According to SevenNet-l3i5 (machine-learned potential), CdMgP4Pb2 in I-4 has an E_form of 0.00 eV atom⁻¹. At the PET-OMat-S (machine-learned potential) level, Co4NbNi in F-43m shows a B_0 of 185 GPa. At the GGA-PBEsol level, Fe5Hf in F-43m (7.5 GPa) shows a density of electronic states g(E) within roughly 0.2 eV on either side of the Fermi level of 0.980 states/eV per atom, a spin polarization near E_F of -24.98 % and a largest atomic spin magnetic moment of 2.764 μ_B. According to GGA-PBEsol, CoIrW2 in P4/mmm has a frequency of the lowest Γ-point optical mode (negative values denote imaginary frequencies) of 115.5 cm-1, a phonon-limited basal-plane resistivity at room temperature of 9.315 micro-ohm cm, a phonon-limited resistivity along the c axis at room temperature of 13.46 micro-ohm cm, an electron-phonon coupling parameter of 0.347 and an electron mean free path λ (300 K) of 9.095 nm. At the r²SCAN level, CaCu2S4Si in I-42m (uniaxial [100] strain of +1.6%, laterally clamped) shows a total energy per atom referenced to zero strain of 1.754 meV per atom and an applied uniaxial stress (σ > 0 for tension) of 1.767 GPa. According to HSE, SnHfO3 in R-3c has a conduction-band effective mass of 0.39 mₑ. At the PBEsol+D3(BJ) level, AsFO in R-3m shows a calculated minimum vertical band gap of 2.677 eV. At the r²SCAN level, CrB-type nickel monoboride (remark: without LO-TO splitting) shows a highest-frequency Γ mode without LO–TO splitting of 799 cm-1. According to rVV10, Bi2GeS2Te2 in R3m has a frequency of the lowest Γ-point optical mode (negative values denote imaginary frequencies) of 31.17 cm-1. At the PET-OMat-S+D3(BJ) (machine-learned potential) level, Na3WO3F3 in R3 shows a mean atomic volume of 13.5 Å³/atom. At the HSE level, AuInSn2 in P4mm (remark: doubtful: it relaxed to a cell whose proportions differ from the given one's by over 8%; without LO-TO splitting) shows a highest-frequency Γ mode without LO–TO splitting of 108 cm-1. At the r²SCAN level, B2GaInN4 in R3m shows a frequency of the lowest Γ-point optical mode (negative values denote imaginary frequencies) of 70.54 cm-1. According to DFT-LDA, AlIn4N2Sb3 in R3m (remark: doubtful: it includes the strain energy of another functional's geometry) has an E_form of 0.11 eV atom⁻¹. At the PBEsol+SOC level, Ag2Se2Sr in P-3m1 (remark: doubtful: the gap is so narrow that the bands may be inverted) shows a conduction-band effective mass of 0.06 mₑ. At the HSE level, AsIn2N in P3m1 shows a density of electronic states g(E) within roughly 0.2 eV on either side of the Fermi level of 0.133 states/eV per atom. At the MS-B86bl level, WGe in P213 shows a density of electronic states g(E) within roughly 0.2 eV on either side of the Fermi level of 0.603 states/eV per atom.